Computed values

r²SCAN (on a learned potential's structure, grain ang: 16, mesh ang: 32, relaxed ang: 10) predicts that a Σ5(100) twist grain boundary in W with N at interstitial site 2 has a segregation energy per defect of -3.27 eV and a grain-boundary energy γ_GB of 2.01 J m⁻².
HSE06 + SOC predicts that the phosphorus dopant replacing silicon at site 1 of atomic plane 2 (coordinated by 4 Si) at the interface between silicon and amorphous Co₀.₅₀Si₀.₅₀, sample 2 has an energy of segregation from the bulk of -1.01 eV and an n-SBH change of -0.430 eV.